Simulation summary

r²SCAN+U+rVV10 run on CdCl2-type nickel chloride finished: mean atoms-in-molecules (AIM) basin volume for Ni = 9.9 Å3, mean atoms-in-molecules (AIM) basin volume for Cl = 24.9 Å3
r²SCAN+rVV10 run on Ba2InSb2 (Cmc21, No. 36) finished: mean Bader effective charge QB of Ba = 1.29 e, mean Bader effective charge QB of In = 0.09 e, mean Bader effective charge QB of Sb = -1.34 e
r2SCAN meta-GGA run on HfCo2RuB (P4/mmm, No. 123) finished: Drude plasma energy ħΩ_p = 2.63 eV, rms electron group velocity at EF = 2.92 ×10⁵ m/s, interconnect figure of merit ρλ = 22.1 ×10⁻¹⁶ Ω m², ħω_p,min = 2.11 eV, Drude plasma energy (maximum over directions) = 2.85 eV, ρλ product along the best axis = 19.3 ×10⁻¹⁶ Ω m²
r2SCAN meta-GGA run on Hf3TiPt4 (Pm, No. 6) finished: interband contribution to ε2 at 3 eV = 12, interband contribution to ε2 at 5 eV = 12
r²SCAN+U shifted to the HSE06 gap run on Ba2CoMnAl2F14 (C2/c, No. 15) finished: static index of refraction (electronic only) = 1.50, electronic contribution to the dielectric constant = 2.25, optical constant n at 589 nm = 1.51, long-wavelength refractive-index anisotropy = 0.006, Δn at 589 nm = 0.007, V-number = 98
HSE06 hybrid DFT run on Sr5Pa3O12 (P-62m, No. 189) finished: maximum magnitude of the atomic-sphere moment μ(Pa) = 0.23 μB
r²SCAN+rVV10 run on C14H20Cl2N2Na2O7S2 (C2, No. 5) finished: electron band mass = 7.00 mₑ
r2SCAN meta-GGA run on SrScAl4 (F-43m, No. 216) finished: bulk modulus K = 69 GPa
r2SCAN meta-GGA run on Ca2PtAuN (P4/mmm, No. 123) finished: ΔHf = -0.83 eV per atom
r2SCAN meta-GGA run on Ni2Co3S8 (P63mc, No. 186) finished: single-crystal elastic constant C11 = 192 GPa, single-crystal elastic constant C12 = 75.7 GPa, single-crystal elastic constant C13 = 72.2 GPa, single-crystal elastic constant C33 = 151 GPa, single-crystal elastic constant C44 = 41.6 GPa
r2SCAN meta-GGA run on Na6W6O19(SeO3)2 (C2, No. 5) finished: electron density-of-states effective mass = 8.6 mₑ, effective conduction band density of states (300 K) = 6.3e+20 cm^-3, E_CB2 − E_CB1 = 0.11 eV, mh* = 40 mₑ, mdh* = 15 mₑ, NV (300 K) = 1.5e+21 cm^-3
r2SCAN meta-GGA run on SrCoIn4 (Pmma) finished: calculated Eg = 0.00 eV